DFT results

According to HSE06 hybrid DFT, a substitutional Y impurity at the Ca site (Y_{Ca}) in cubic calcium fluoride CaF2 (Fm-3m, #225) (total magnetic moment 1 μB for q = 0 and 0 μB for q = -1, metastable configuration at q = -1) (remark: one charge is never the lowest (negative U); one charge would lose its carrier to a band; such energies were too low in their lab check) has a vertical absorption energy for exciting an electron from the defect at charge -1 to the conduction band of 1.40 eV and a vertical emission energy for radiative hole capture at charge state -1 of 8.04 eV. At the HSE06 hybrid DFT level, In on Hf's site next to Lu on Hf's site in monoclinic HfO2 (P21/c) (net spin 1 μB at charge -1 and 0 μB at charge -2, in a metastable form at charge -1) (remark: one charge is never the lowest (negative U); the pair isn't bound at some charges; the host also self-traps holes; such energies were too low in their lab check) shows an E_abs for hole photoemission to the valence band from q = -1 (vertical) of 1.94 eV. At the r2SCAN meta-GGA level, a vacancy–Ga defect pair (V_{Si}–Ga_{Si}) in 4H-SiC (Si_h–Si_k site pair, M(q = -2) = 3 μ_B, M(q = -3) = 2 μ_B) (remark: the spin is unsure; the pair isn't bound at some charges; such energies were too low in their lab check) shows a vertical absorption energy for exciting an electron from the defect at charge -3 to the conduction band of 0.62 eV, a vertical emission energy for radiative hole capture at charge state -3 of 1.99 eV and an E_abs for hole photoemission to the valence band from q = -2 (vertical) of 2.56 eV. According to HISS, a Sb–Bi defect pair (Sb_{Si}–Bi_{Si}) in diamond cubic Si (spin-polarized, total moment 1 μB at charge state +1 and 0 μB at charge state 0) (remark: it has rearranged away from the named sites; the pair isn't bound at some charges; such values missed their lab check) has a vertical absorption energy for exciting an electron from the defect at charge 0 to the conduction band of 0.76 eV and a vertical emission energy for radiative hole capture at charge state 0 of 0.66 eV. At the DD-r2SCAN level, a vacancy–W defect pair (V_{Ga}–W_{In}) in monoclinic indium gallium zinc oxide InGaZnO4 (P2/m, #10) (ordered-cation cell, In site, coordination number 6 (O), d_avg = 2.19 Å, M = 0 μB (q = 0), M = 1 μB (q = -1), metastable at q = 0) (remark: the same atoms are lower as another defect; such values missed their lab check) shows a vertical absorption energy for exciting an electron from the defect at charge -1 to the conduction band of 1.96 eV and a vertical emission energy for radiative hole capture at charge state -1 of 2.12 eV. According to r2SCAN meta-GGA, an oxygen divacancy (V_{O}–V_{O}) in ordered Hf0.5Zr0.5O2 (Pc, #7) (on the O site with 2 Hf + 2 Zr neighbours at a mean 2.19 Å and the O site with 2 Hf + 2 Zr neighbours at a mean 2.19 Å, net spin 0 μB at charge 0 and 1 μB at charge -1, metastable configuration at charge 0) (remark: one charge is never the lowest (negative U); such energies were too low in their lab check) has a vertical absorption energy for exciting an electron from the defect at charge -1 to the conduction band of 1.03 eV. According to HSE06 hybrid DFT, a vacancy–Zr defect pair (V_{O}–Zr_{Si}) in quartz (SiO2) (P3221, #154) (spin-polarized, total moment 0 μB at charge state 0 and 1 μB at charge state -1) (remark: such energies were too low in their lab check) has a vertical absorption energy for exciting an electron from the defect at charge -1 to the conduction band of 2.13 eV, a vertical emission energy for radiative hole capture at charge state -1 of 5.69 eV and an E_abs for hole photoemission to the valence band from q = 0 (vertical) of 7.81 eV. At the r2SCAN meta-GGA level, C on O's site next to a vacancy of O in β-Ga2O3 (C2/m) (on the O site with 4 Ga neighbours at a mean 2.01 Å and the O site with 3 Ga neighbours at a mean 1.87 Å, net spin 1 μB at charge -1 and 0 μB at charge -2, in a metastable form at charge -1) (remark: one charge is never the lowest (negative U); such energies were too low in their lab check) shows a vertical absorption energy for exciting an electron from the defect at charge -2 to the conduction band of 1.65 eV. At the r2SCAN meta-GGA level, N on B's site in BN (F-43m) (net spin 0 μB at charge 0 and 1 μB at charge -1) (remark: a lower electronic state was found; such energies were too low in their lab check) shows a vertical absorption energy for exciting an electron from the defect at charge -1 to the conduction band of 2.77 eV and a vertical emission energy for radiative hole capture at charge state -1 of 2.22 eV. At the r2SCAN meta-GGA level, a vacancy–Ge defect pair (V_{N}–Ge_{Ga}) in wurtzite GaN (total magnetic moment 0 μB for q = +2 and 1 μB for q = +1, metastable configuration at q = +1) (remark: the pair isn't bound at some charges; such energies were too low in their lab check) shows a vertical absorption energy for exciting an electron from the defect at charge +1 to the conduction band of 1.47 eV, a vertical emission energy for radiative hole capture at charge state +1 of 0.90 eV and an E_abs for hole photoemission to the valence band from q = +2 (vertical) of 2.33 eV. According to HSE06 hybrid DFT, a substitutional Cu impurity at the Ti site (Cu_{Ti}) in rutile TiO2 (spin-polarized, total moment 1 μB at charge state -2 and 0 μB at charge state -3) (remark: depends on the cell's size; such energies were too low in their lab check) has a vertical absorption energy for exciting an electron from the defect at charge -3 to the conduction band of 1.29 eV. At the DD-r2SCAN level, an O interstitial (O_{i}) in baddeleyite (ZrO2) (spin-polarized, total moment 0 μB at charge state +2 and 1 μB at charge state +1) (remark: a lower electronic state was found; one charge is never the lowest (negative U); the host also self-traps holes; such values missed their lab check) shows an E_abs for hole photoemission to the valence band from q = +2 (vertical) of 5.24 eV. At the r2SCAN meta-GGA level, a substitutional P impurity at the Al site (P_{Al}) in wurtzite AlN (P63mc, #186) (spin-polarized, total moment 1 μB at charge state -3 and 0 μB at charge state -4) (remark: one charge is never the lowest (negative U); an unsure charge correction; one charge would lose its carrier to a band; such energies were too low in their lab check) shows a vertical absorption energy for exciting an electron from the defect at charge -4 to the conduction band of 0.72 eV and a vertical emission energy for radiative hole capture at charge state -4 of 4.18 eV. According to r2SCAN meta-GGA, a substitutional C impurity at the O site (C_{O}) in bixbyite In2O3 (Ia-3, #206) (spin-polarized, total moment 0 μB at charge state +6 and 1 μB at charge state +5) (remark: it has rearranged away from the named sites; one charge is never the lowest (negative U); an unsure charge correction; such energies were too low in their lab check) has a vertical absorption energy for exciting an electron from the defect at charge +5 to the conduction band of 1.55 eV. According to r2SCAN meta-GGA, a substitutional Ni impurity at the Y site (Ni_{Y}) in cubic Y2O3 (6-fold O-coordinated Y site, mean distance 2.28 Å, total magnetic moment 2 μB for q = -1 and 1 μB for q = -2, metastable configuration for q = -1) (remark: such energies were too low in their lab check) has a vertical absorption energy for exciting an electron from the defect at charge -2 to the conduction band of 2.62 eV. At the DD-r2SCAN level, a substitutional N impurity at the O site (N_{O}) in A-type La2O3 (total magnetic moment 0 μB for q = +7 and 1 μB for q = +6, metastable configuration at q = +7) (remark: it has rearranged away from the named sites; a lower electronic state was found; one charge is never the lowest (negative U); an unsure charge correction; the host also self-traps holes; such values missed their lab check) shows an E_abs for hole photoemission to the valence band from q = +7 (vertical) of 2.06 eV. According to HSE06 hybrid DFT, a vacancy–Be defect pair (V_{As}–Be_{Ga}) in ZB GaAs (spin-polarized, total moment 1 μB at charge state -1 and 0 μB at charge state -2) (remark: one charge is never the lowest (negative U); the pair isn't bound at some charges; such energies were too low in their lab check) has a vertical absorption energy for exciting an electron from the defect at charge -2 to the conduction band of 0.64 eV and a vertical emission energy for radiative hole capture at charge state -2 of 0.71 eV. At the DD-r2SCAN level, Sb on Si's site in Si2N2O (Cmc21) (net spin 0 μB at charge -1 and 1 μB at charge -2) (remark: one charge is never the lowest (negative U); the same atoms are lower as another defect; such values missed their lab check) shows a vertical absorption energy for exciting an electron from the defect at charge -2 to the conduction band of 3.07 eV and a vertical emission energy for radiative hole capture at charge state -2 of 4.98 eV. At the r2SCAN meta-GGA level, a substitutional Mn impurity at the Sn site (Mn_{Sn}) in tetragonal rutile SnO2 (spin-polarized, total moment 3 μB at charge state 0 and 4 μB at charge state -1) (remark: one charge would lose its carrier to a band; such energies were too low in their lab check) shows a vertical absorption energy for exciting an electron from the defect at charge -1 to the conduction band of 0.61 eV and a vertical emission energy for radiative hole capture at charge state -1 of 1.17 eV. At the HISS level, a substitutional S atom (S_{C}) in diamond (C) (spin-polarized, total moment 0 μB at charge state 0 and 1 μB at charge state -1) (remark: such values missed their lab check) shows a vertical absorption energy for exciting an electron from the defect at charge -1 to the conduction band of 0.53 eV and a vertical emission energy for radiative hole capture at charge state -1 of 5.49 eV. According to HSE06 hybrid DFT, a H interstitial defect (H_{i}) in 2H-WSe2 (P63/mmc, #194) (spin-polarized, total moment 0 μB at charge state +1 and 1 μB at charge state 0) (remark: such energies were too low in their lab check) has a vertical absorption energy for exciting an electron from the defect at charge 0 to the conduction band of 0.66 eV and a vertical emission energy for radiative hole capture at charge state 0 of 0.78 eV. At the r2SCAN meta-GGA level, a substitutional Au impurity at the Ti site (Au_{Ti}) in antiferrodistortive TiSrO3 (spin-polarized, total moment 0 μB at charge state -1 and 1 μB at charge state -2) (remark: one charge is never the lowest (negative U); depends on the cell's size; may include a distortion of the host itself; such energies were too low in their lab check) shows a vertical absorption energy for exciting an electron from the defect at charge -2 to the conduction band of 1.39 eV and a vertical emission energy for radiative hole capture at charge state -2 of 0.91 eV. At the HSE06 hybrid DFT level, a vacancy–C defect pair (V_{N}–C_{Si}) in β-Si3N4 (3-fold Si-coordinated N site, mean distance 1.74 Å, total magnetic moment 0 μB for q = -1 and 1 μB for q = -2, metastable configuration for q = -2) (remark: such energies were too low in their lab check) shows a vertical absorption energy for exciting an electron from the defect at charge -2 to the conduction band of 1.26 eV and a vertical emission energy for radiative hole capture at charge state -2 of 4.50 eV. At the r2SCAN meta-GGA level, Sc on Zn's site in zinc-blende ZnS (F-43m) (net spin 0 μB at charge +1 and 1 μB at charge 0) (remark: such energies were too low in their lab check) shows a vertical absorption energy for exciting an electron from the defect at charge 0 to the conduction band of 0.37 eV and a vertical emission energy for radiative hole capture at charge state 0 of 2.34 eV.